Simulation summary

At the r2SCAN meta-GGA level, the Sr9In3O2(10-10) surface (space group P-3m1) (terminated by a half-occupied layer of Sr, with Sr beneath) shows a directionally averaged tensile surface stress of 0.6 N/m.
According to r2SCAN meta-GGA, the HfTi3N4(110) surface (space group Cmmm) (terminated by a half-occupied layer of HfTi, with 2 N beneath) has a directionally averaged tensile surface stress of 1.4 N/m.
According to r2SCAN with HSE06 band edges, v_Sr in Sr3Al3Ge2SbO14 (space group P321) (remark: further charges may be stable) has a ZPL position for electron capture by a center of charge -1 of 3.31 eV, a reorganization energy for electron capture by the q = -1 defect of 1.50 eV, a mean phonon energy of the q → q − 1 electron-capture transition with q = -1 of 64 meV, a lower bound on the electron–phonon coupling strength (Huang–Rhys S) for electron capture at defect charge -1 of 23.4, a classical ΔE_b for nonradiative electron capture at charge -1 of 0.55 eV and an emission peak energy for radiative electron capture in charge state -1 of 1.81 eV.
At the r2SCAN meta-GGA level, the Cu2CdSnSe2S2(100) surface (space group Fmm2) (CdSnS2-terminated, with Cu2Se2 beneath, from the bulk band edges) shows an ionization potential (IP) of 5.11 eV.
At the r2SCAN meta-GGA level, the La3Gd5O12(111) surface (space group I212121) (terminated by 2 O, with O beneath, from the bulk band edges) shows an ionization potential (IP) of 5.52 eV.
At the HSE06 hybrid DFT level, a chemically disordered alloy of Ni0.5Fe0.5CO3 (space group R-3c) shows a calculated electronic band gap of 3.39 eV.
At the HSE06 hybrid DFT level, Ca_i in CaP4O11 (space group Cmce) (remark: further charges may be stable) shows a trap level E_t − E_v (2+/0) of 4.12 eV and a trap depth E_c − E_t (2+/0) of 3.28 eV.
At the HSE06 hybrid DFT level, Sc_Mg in Mg3P2 (space group Ia-3) (remark: further charges may be stable) shows a trap level E_t − E_v (+/0) of 2.20 eV and a trap depth E_c − E_t (+/0) of 0.04 eV.